Simulation summary

Formula, Space group, Method, Result
CrMoO4Cl, "C2/m, #12", r²SCAN+U, minimum Mo–O interatomic distance 1.76 Å; minimum Cr–O interatomic distance 1.96 Å; minimum Cr–Cl interatomic distance 2.35 Å
C16H14O10, P-1, r²SCAN+rVV10, minimum H–O interatomic distance 0.97 Å; minimum C–H interatomic distance 1.08 Å; minimum C–O interatomic distance 1.23 Å; distance between nearest carbon atoms 1.38 Å